With PBEsol on HSE06 geometries, we obtain for Mg on Al's site next to interstitial H in wurtzite AlN [P63mc] (charge +1, spin 1/2, about Cs symmetry, nucleus: H with 1 N at 1.03 Å, part of the defect, 4.31 Å from the atom with the most spin) an isotropic ¹H hyperfine coupling a of -0.43 MHz, an axial ¹H hyperfine coupling b (A∥ = a + 2b) of 0.61 MHz and a net spin on the atom (in its Voronoi cell) of 0.000 electrons.

With r2SCAN on HSE06 geometries, we obtain for a pair made of a boron-site vacancy and hydrogen in an interstitial position in BN [F4̄3m] (charge 0, spin 1, about C3v symmetry, nucleus: H with 1 N at 1.02 Å, part of the defect, 2.02 Å from the atom with the most spin) an isotropic ¹H hyperfine coupling a of 0.76 MHz, an axial ¹H hyperfine coupling b (A∥ = a + 2b) of 0.31 MHz and a net spin on the atom (in its Voronoi cell) of 0.028 electrons.